Computed values

a bilayer of SnSSe (S-Sn-Se from the bottom) on SnSSe (Se-Sn-S from the bottom) in AcB CaB stacking, sites lettered from the bottom, anions in capitals by HSE06 on r2SCAN+rVV10 geometries (remark: not checked against measurements) => valence band maximum relative to the vacuum above (at Γ) -6.587 eV, share of the valence band maximum on layer 1 from the bottom 5 %, share of the valence band maximum on layer 2 from the bottom 95 %, conduction band minimum relative to the vacuum above (at M) -4.972 eV, share of the conduction band minimum on layer 1 from the bottom 62 %, share of the conduction band minimum on layer 2 from the bottom 38 %
a bilayer of GaSe-type GaInS2 (S-In-Ga-S from the bottom) on HfSe2 in AbC AbbA stacking, sites lettered from the bottom, anions in capitals, strained to a common lattice by LDA (remark: not checked against measurements) => valence band maximum relative to the vacuum above -5.196 eV, conduction band minimum relative to the vacuum above -4.945 eV
bilayer of α-In2Se3-type Al2Se3 (fourfold side up) on α-In2Se3-type Al2Se3 (fourfold side down) in AbBcA CaBbC stacking, stacking written from the bottom layer up, anion sites capitalized by optB86b-vdW (remark: not checked against measurements) => valence band maximum relative to the vacuum above -4.803 eV, conduction band minimum relative to the vacuum above -3.246 eV
MoS2, 6 layers, stacked AbA BcB AbA CaC AbA BcB, stacking written from the bottom layer up, anion sites capitalized by r2SCAN+rVV10 (remark: not checked against measurements) => valence band maximum relative to the vacuum above (at Γ) -5.555 eV, share of the valence band maximum on layer 1 from the bottom 7 %, share of the valence band maximum on layer 2 from the bottom 32 %, share of the valence band maximum on layer 3 from the bottom 32 %, share of the valence band maximum on layer 4 from the bottom 18 %, share of the valence band maximum on layer 5 from the bottom 9 %